Simulation summary

Calculations on monoclinic CrTiCN in Cm (+2.4% biaxial strain in the (001) plane) with SCAN yield a net spin moment of 0.00 μ_B/atom.
Calculations on rhombohedral ordered AlSe0.5S0.5 in R3m with PBE+D3(BJ) yield a harmonic mean of the directional hole effective masses of 0.514 mₑ, a G_VRH of 20.01 GPa, a polycrystalline Young's modulus (Hill) of 49.76 GPa, a stiffness matrix element C11 of 103.1 GPa and a stiffness matrix element C12 of 26.89 GPa.
With DFT (PBE), we obtain for hexagonal WPdGe in P-62m a lowest zone-center optical phonon frequency (negative if imaginary) of -43.20 cm⁻¹.
Calculations on rhombohedral lithium indium telluride in R3m (-1% biaxial strain in the (0001) plane) with DFT (PBEsol) yield a mean atomic volume of 31.5 Å³ per atom.
Calculations on trigonal AuCuSnSb in P3m1 with DFT (PBEsol) yield an E_f of -0.11 eV atom⁻¹.
Calculations on rhombohedral AgNiPBr in R3m (at 4.5 GPa) with PET-OMAD-S (machine-learned potential) yield a mean atomic volume of 16.8 Å³ per atom.
Calculations on PtPdNi2Ge4 in Pm with DFT (PBEsol) yield an E_f of -0.44 eV atom⁻¹.
With rigid-ion Morse (force field), we obtain for rhombohedral Zn2SnSiO6 in R3 (+1.2% biaxial strain in the (0001) plane) an E_strain of 3.831 meV per atom and a half-trace of the in-plane stress tensor (compression negative) of 4.927 GPa.
Calculations on Y3ScO6 in Cm with DFT (PBE) yield a mean atomic volume of 13.3 Å³ per atom.
Calculations on a two-dimensional structure of indium monotelluride (on the lattice of InSe) with DFT (PBEsol) yield an average nearest-neighbour interatomic distance of 2.762 Å, a vertical distance between the top and bottom atoms of 5.848 Å and an average nearest-neighbor distance at the 3-coordinate Te site of 2.778 Å.
Calculations on Na5Pb2O6 in P-31m with DFT (PBE) yield a density of 4.873 g/cm3, an average nearest-neighbour interatomic distance of 2.205 Å, a cell parameter a of 6.152 Å, a c-axis length of 6.502 Å and an average distance from the Na site to the atoms in its nearest-neighbour shell of 2.217 Å.
With WC, we obtain for cubic K2TaBiO6 in Fm-3m a calculated min. direct gap of 0.752 eV.